Simulation summary

r²SCAN+rVV10 gives a vacuum-separated Hf0.5Zr0.5O2 (001) slab containing 6 cation planes and constructed from the non-centrosymmetric orthorhombic structure (space group Pca2_1) (polar axis c, Hf and Zr in alternate planes, 1×2 cell, with 2 × (OH⁻ added on the positive face and H⁺ added on the negative face), doped with 1 Ge for Hf per 53 Å² cell, dopants in the outermost cation layer at the polarization's negative face) (remark: not checked against measurements; includes a lasting rearrangement of the host; sensitive to the arrangement of H; the k-mesh can miss a band edge) an ionisation energy (polarization's positive face) of 6.79 eV, an ionisation energy (polarization's negative face) of 7.12 eV, an electron affinity (polarization's positive face) of 2.64 eV, an electron affinity (polarization's negative face) of 2.97 eV and a calculated band gap (counting any surface states) of 4.2 eV.
HSE06 on r²SCAN+rVV10 geometries predicts that a slab model of the tetragonal HfO2 (112) surface (P42/nmc, free-standing, 8 cation layers) (ε∥ = -3% (biaxial), both faces clean, (hkl) in the 3.6 × 3.6 × 5.2 Å setting) (remark: this method missed its lab check; it may have no barrier to the lower form; only metastable; the k-mesh can miss a band edge) has an ionisation energy (from the bulk band edge, mean of both faces) of 8.05 eV.
HSE06 on r²SCAN+rVV10 geometries predicts that a free-standing ZrO2 slab (parent phase: monoclinic P21/c, orientation: (-101), cation layers: 7) (pristine surface) (remark: not checked against measurements; the k-mesh can miss a band edge) has an ionisation energy (mean of both faces) of 7.42 eV, an electron affinity (mean of both faces) of 1.94 eV and a calculated band gap (counting any surface states) of 5.5 eV.
HSE06 on r²SCAN+rVV10 geometries predicts that a free-standing Hf0.5Zr0.5O2 slab (parent phase: monoclinic P21/c, orientation: (001), cation layers: 4) (alternating Hf/Zr planes, optimized in-plane lattice constants, areas from the as-cut cell, no adsorbates) (remark: not checked against measurements; the film left that phase as it relaxed, and what it became depends on the search; the k-mesh can miss a band edge) has an ionisation energy (mean of both faces) of 9.20 eV, an electron affinity (mean of both faces) of 3.12 eV and a calculated band gap (counting any surface states) of 6.1 eV.